We ran r2SCAN + transition-state theory on interstitial H in amorphous Sn-Zn oxide (Sn:Zn = 1:2) (mean over samples) (remark: a learned potential made the glass; the activation energy is too high, to judge by measurements on In-Ga-Zn oxides) and found that its activation energy of the defect's diffusivity (charge +1, 100 to 400 °C) is 1.04 eV.
When oxygen vacancy in amorphous In2O3 (realization no. 6 of the 180-atom cell) is calculated with HSE06 + transition-state theory with r2SCAN prefactors (remark: a learned potential made the glass; not checked against measurements; corrected for the glass's own relaxation), the activation energy of the defect's diffusivity (charge +2, 100 to 400 °C) is 1.30 eV and the log10 of the diffusivity's Arrhenius prefactor in cm²/s (charge +2, 100 to 400 °C) is 0.6.
When hydrogen interstitial defect in amorphous In-Si-Zn oxide of metal composition In:Si:Zn = 3:1:2 (average of all samples) is calculated with HSE06 + transition-state theory with r2SCAN prefactors (remark: a learned potential made the glass; the activation energy is too high, to judge by measurements on In-Ga-Zn oxides), the activation energy of the defect's diffusivity (charge +1, 100 to 400 °C) is 1.17 eV.
When hydrogen interstitial defect in amorphous In-Sn-Zn oxide of metal composition In:Sn:Zn = 4:1:1 (average of all samples) is calculated with HSE06 (relaxed in HSE06) + transition-state theory with r2SCAN prefactors (remark: a learned potential made the glass; the activation energy is too high, to judge by measurements on In-Ga-Zn oxides), the activation energy of the defect's diffusivity (charge +1, 100 to 400 °C) is 1.22 eV.
We ran DD-PBE0 + transition-state theory with r2SCAN prefactors on hydrogen interstitial defect in amorphous In-Al-Zn oxide of metal composition In:Al:Zn = 3:1:2 (realization no. 4 of the 154-atom cell) (remark: a learned potential made the glass; the activation energy is too high, to judge by measurements on In-Ga-Zn oxides) and found that its activation energy of the defect's diffusivity (charge +1, 100 to 400 °C) is 1.40 eV and its log10 of the diffusivity's Arrhenius prefactor in cm²/s (charge +1, 100 to 400 °C) is -1.8.
We ran r2SCAN + transition-state theory on interstitial hydrogen in amorphous InGaZnO4 (realization no. 7 of the 168-atom cell) (remark: a learned potential made the glass; the activation energy is too high, to judge by measurements) and found that its activation energy of the defect's diffusivity (charge +1, 100 to 400 °C) is 0.99 eV and its log10 of the diffusivity's Arrhenius prefactor in cm²/s (charge +1, 100 to 400 °C) is -2.5.
When a-In-Mg-O (In:Mg = 5:1) containing an H_i defect (realization no. 1 of the 145-atom cell) is calculated with r2SCAN + transition-state theory (remark: a learned potential made the glass; the activation energy is too high, to judge by measurements on In-Ga-Zn oxides), the activation energy of the defect's diffusivity (charge +1, 100 to 400 °C) is 1.28 eV and the log10 of the diffusivity's Arrhenius prefactor in cm²/s (charge +1, 100 to 400 °C) is -2.5.
When interstitial hydrogen in amorphous Ga2O3 (realization no. 3 of the 180-atom cell) is calculated with HISS + transition-state theory with r2SCAN prefactors (remark: a learned potential made the glass; the activation energy is too high, to judge by measurements), the activation energy of the defect's diffusivity (charge +1, 100 to 400 °C) is 1.08 eV and the log10 of the diffusivity's Arrhenius prefactor in cm²/s (charge +1, 100 to 400 °C) is -2.0.